Calculated properties

## rhombohedral germanium(II) telluride, +0.8% biaxial strain in the (11-20) plane
CHGNet 0.3.0 (machine-learned potential) results
strain-induced change in total energy: 0.212 meV atom⁻¹
average in-plane stress (σ<sub>xx</sub> + σ<sub>yy</sub>)/2 (tensile > 0): 0.147 GPa

## W<sub>2</sub>MoS<sub>6</sub>O<sub>3</sub> (space group Cmmm, #65), at 1 GPa
DFT-PBEsol results
cell volume per atom: 22.4 Å3/atom

## SrGa<sub>2</sub>P<sub>2</sub> (space group P6<sub>3</sub>/mmc, #194)
vdW-DF-C09 results
lowest zone-centre optic mode frequency (negative when imaginary): 42.34 cm^-1

## ZrNbMo2 (space group P2/m)
DFT-PBE results
cell volume per atom: 17.7 Å3/atom

## InP (space group P4/nmm)
vdW-DF-cx results
remark: doubtful
density of states N(E) averaged over approximately E<sub>F</sub> ± 0.2 eV: 0.267 states/eV per atom

## InGaAlAs<sub>3</sub> (space group P3m1, #156)
DFT (LDA) results
calculated E<sub>g</sub>: 0.16 eV

## ordered Zr<sub>0.5</sub>Hf<sub>0.5</sub>N (space group P4/mmm, #123), on the lattice of ZrTiN2
DFT-PBEsol results
Debye temperature from elastic wave velocities: 627.6 K

## Sc<sub>2</sub>In<sub>2</sub>YAlN<sub>6</sub> (space group Cm, #8)
DFT-PBE results
mean bond length between the Y site and its 4 nearest neighbours: 2.229 angstrom

## NbSSe (space group P6<sub>3</sub>mc, #186), at 1 GPa
r2SCAN+D3(BJ) results
a: 3.381 angstrom
c: 12.37 angstrom
D<sub>calc</sub>: 5.531 g/cm³
mean nearest-neighbour (NN) spacing: 2.506 angstrom

## TaWCN (space group R3m, #160)
DFT-PBEsol results
remark: without LO-TO splitting
ω<sub>max</sub>(Γ): 759 cm^-1

## Cr<sub>4</sub>S<sub>3</sub>OBr<sub>4</sub>, freestanding sheet, +0.5% biaxial strain in its plane
DFT (LDA) results
remark: doubtful
electron affinity (EA): 5.47 eV

## potassium tetrafluoroargentate(II) (space group I4/mmm, #139), -0.75% biaxial strain in the (110) plane
DFT-r2SCAN results
density of states N(E) averaged over approximately E<sub>F</sub> ± 0.2 eV: 0.370 states/eV per atom
strain-induced change in total energy: 0.481 meV atom⁻¹
average in-plane stress (σ<sub>xx</sub> + σ<sub>yy</sub>)/2 (tensile > 0): -0.379 GPa